Computed values

[HSE12s] In8SnPb (C2/m, no. 12), -1.6% (010) biaxial strain (remark: doubtful: the k-mesh, or the interpolation on it, may be too coarse): energy difference ΔE with respect to the unstrained lattice = 2.458 meV atom⁻¹